Simulation summary

Within HSE06, CuP4N7 [Pmn2_1, orthorhombic] is found to have a computed E_gap of 4.5 eV.
Within r2SCAN+rVV10, Rb2VSe5 [C2] is found to have an energy above the ground-state hull of 56 meV/atom, a cohesive energy of 3.42 eV per atom and a density ρ of 3.99 g/cm3.
Within r2SCAN, Hf3Zr3GeSb2 [P-62m, hexagonal] is found to have an occupation n_5d per Hf atom of 3.1, a band center ε_5d − E_F of occupied Hf states of -2.28 eV, an occupation n_4d per Zr atom of 3.2, a band center ε_4d − E_F of occupied Zr states of -2.04 eV, an occupation n_4s per Ge atom of 1.2 and a band center ε_4s − E_F of occupied Ge states of -9.76 eV.
Au2Se [Pn-3m, cubic] was studied in r2SCAN+rVV10, where its energy above the ground-state hull equals 166 meV/atom, its cohesive energy equals 3.34 eV per atom, its density ρ equals 9.43 g/cm3 and its ΔH_f (incl. SOC) equals 0.145 eV per atom.
Within HSE06, Co2NiPt6 [Fmmm] is found to have a computed E_gap of 0.0 eV.
Sc4Pt3Ag [R-3m] was studied in r2SCAN, where its optical absorption per unit volume of a small spherical particle in water between 400 and 700 nm equals 30 μm²/μm³ and its optical absorption per unit volume of a small spherical particle in water between 700 and 1350 nm equals 6.1 μm²/μm³.
Within r2SCAN+U+rVV10, Rb2MoOBr5 [I4mm, tetragonal] is found to have an energy above the ground-state hull of 13 meV/atom and a density ρ of 4.12 g/cm3.
Co2NiGe [I4/mmm, tetragonal] was studied in r2SCAN, where its net magnetic moment μ equals 0.9 μB per atom.
Within r2SCAN+rVV10, Y2I2Cl [C2/m, monoclinic] is found to have a CB effective mass m_n* within the layers of 1.3 mₑ, an electron effective mass m_n* (density of states) of 3.9 mₑ, a conduction band effective density of states N_c at 300 K of 1.9e+20 per cm³, an energy separation to the next conduction band of 0.00 eV, a hole effective mass m_h* of 11 mₑ and an in-plane hole mass of 12 mₑ.
Within r2SCAN+rVV10 shifted to the HSE06 gap, TlInCl2 [P4mm, tetragonal] is found to have a refractive index perpendicular to the c axis at 589 nm of 2.47 and a real part of the refractive index for E ∥ c at 589 nm of 2.48.
RbTiCl3 [C2/m, monoclinic] was studied in HSE06, where its computed E_gap equals 2.3 eV.
Sb3Te2Se2 [C2/m] was studied in r2SCAN+rVV10, where its bulk modulus B equals 34 GPa.